DFT results

According to PET-OMAD-S (machine-learned potential), Se_N (next to 1 Al, 4 Sc and 1 Y) in orthorhombic yttrium scandium aluminum nitride YSc₂AlN₄ in Cmmm, No. 65 (1-in-16 replacement) has a substitution energy of 2.66 eV.

At the LDA level, Zn_Cu in cubic Pd-Cu-In compound PdCu₄In in F4̄3m, No. 216 (1-in-16 replacement) (remark: doubtful: it includes the strain energy of another functional's geometry) shows a substitution energy of -0.34 eV.

According to HSE06, Y_La (4-fold site) in orthorhombic La-Ru-Sn compound La₅Ru₂Sn in Fmmm, No. 69 (1-in-20 replacement) (remark: doubtful: it includes the strain energy of another functional's geometry) has a substitution energy of -0.08 eV.

At the optB86b-vdW level, P_As in hexagonal Ti₄AuAsN₂ in P6̄m2, No. 187 (1-in-4 replacement) (remark: doubtful: it includes the strain energy of another functional's geometry) shows a substitution energy of -0.58 eV.

At the r2SCAN level, Fe_Co (site 1 of 3) in monoclinic Ir-Co-Ag compound Ir₃Co₄Ag in P2/m, No. 10 (1-in-16 replacement) shows a substitution energy of -0.37 eV.

At the r2SCAN level, Zr_Ti in hexagonal titanium niobium germanide Ti₂Nb₃Ge₃ in P6₃/mcm, No. 193 (1-in-8 replacement) shows a substitution energy of 0.53 eV.

According to PET-OMAD-S (machine-learned potential), Li_Zn (site 2 of 4) in triclinic Cd₂Zn₄STe₅ in P1, No. 1 (1-in-8 replacement) has a substitution energy of -0.28 eV.

According to r2SCAN+SOC, As_Sn (site 2 of 2) in tetragonal tin silicide SnSi₃ in P4̄m2, No. 115 (1-in-6 replacement) has a substitution energy of 0.15 eV.

According to r2SCAN+D3(BJ)-ATM+SOC, Hg_Al (site 2 of 6) in monoclinic GaAl₆NP₆ in Cm, No. 8 (1-in-18 replacement) (remark: doubtful) has a substitution energy of 2.64 eV.

According to r2SCAN, Sn_As in trigonal TaNbCAs in P3̄m1, No. 164 (1-in-8 replacement) has a substitution energy of 1.90 eV.

At the optPBE-vdW level, Pt_Pd (next to 2 Pd, 6 Ru and 4 Ta) in orthorhombic Ta-Ru-Pd compound Ta₂Ru₃Pd₃ in Pmmm, No. 47 (1-in-12 replacement) shows a substitution energy of -0.66 eV.

According to PBEsol, Ag substituting for Cd in Cs2MgCdP2 in P-4m2 (1 in 8) has a substitution energy of 0.95 eV.

At the PBEsol level, Sn substituting for Ca in CaWO4 in I41/a (1 in 8) shows a substitution energy of 5.03 eV.

According to mBEEF, Re_In in rock-salt indium(III) arsenide in Fm3̄m, No. 225 (1-in-16 replacement) (remark: doubtful: it includes the strain energy of another functional's geometry) has a substitution energy of 1.03 eV.

At the HSE06 level, Re substituting for Mn in In2CuMnS4 in I-42m (1 in 4) (remark: doubtful: it includes the strain energy of another functional's geometry) shows a substitution energy of 3.38 eV.

According to PBEsol, Mn_Ir in orthorhombic lanthanum iridium germanide La₂IrGe₃ in Fmmm, No. 69 (1-in-4 replacement) has a substitution energy of 1.50 eV.

According to r2SCAN-L, P_V in rutile vanadium dioxide in P4₂/mnm, No. 136 (1-in-8 replacement) (remark: doubtful: it includes the strain energy of another functional's geometry) has a substitution energy of 2.43 eV.

At the HSE06 level, C_N (site 1 of 4) in monoclinic scandium aluminum nitride ScAlN₂ in C2/m, No. 12 (1-in-16 replacement) (remark: doubtful: it includes the strain energy of another functional's geometry) shows a substitution energy of 4.70 eV.

At the PBEsol level, Mo substituting for Ti in Ti2NbSn in P4/mmm (1 in 16) shows a substitution energy of 0.58 eV.

At the HSE06 level, In_Ag in tetragonal Mo-Ag compound Mo₅Ag₂ in I4/mmm, No. 139 (1-in-10 replacement) (remark: doubtful: the cells may differ in a second way, such as a distortion that only some of them made, so their differences needn't come from the stated change) shows a substitution energy of -1.59 eV.

At the r2SCAN level, Te substituting for S in Sc4PSe2S in P2/m (1 in 4) shows a substitution energy of 2.22 eV.

At the SevenNet-0+D3(BJ) (machine-learned potential) level, Ge_Al (site 2 of 2) in defect chalcopyrite cadmium thioaluminate in I4̄, No. 82 (1-in-10 replacement) shows a substitution energy of 2.06 eV.

At the SevenNet-l3i5+D3(BJ) (machine-learned potential) level, Zn_Ga (site 2 of 3) in monoclinic In₃Ga₃S₂Te₄ in Cm, No. 8 (1-in-9 replacement) shows a substitution energy of 0.17 eV.

At the r2SCAN level, Al_Ga in tetragonal Pt-Pd-Ag-Ga compound PtPdAgGa in P4mm, No. 99 (1-in-8 replacement) shows a substitution energy of -0.87 eV.

According to PBEsol, Al_Si in orthorhombic barium platinum silicide Ba₂PtSi in Amm2, No. 38 (1-in-8 replacement) has a substitution energy of 0.71 eV.

According to r2SCAN+rVV10, Ti_As in cubic Fr₂NaAsBr₆ in Fm3̄m, No. 225 (1-in-4 replacement) (remark: doubtful: the run may have ended in a false, metastable or unconverged electronic or spin state) has a substitution energy of -3.74 eV.

According to r2SCAN, P substituting for Se (site 2 of 3) in Zn6S2Se3Te in Cm (1 in 9) has a substitution energy of 1.87 eV.

At the PBEsol level, Cl substituting for Te (3-fold site) in Mo3Te4 in R-3 (1 in 16) shows a substitution energy of -0.96 eV.

At the r2SCAN level, Be_Ru in orthorhombic RuB₂ (ruthenium diboride) in Pmmn, No. 59 (1-in-8 replacement) shows a substitution energy of 2.37 eV.

According to PBEsol, Pb_B in cubic BN (boron nitride) in F4̄3m, No. 216 (1-in-27 replacement) has a substitution energy of 16.14 eV.

At the r2SCAN level, Hf substituting for Sn in MgCu2SnTe4 in I-42m (1 in 4) shows a substitution energy of -1.10 eV.

According to r2SCAN, Pb_Ga in α-silver gallium oxide (1-in-13 replacement) has a substitution energy of 4.25 eV.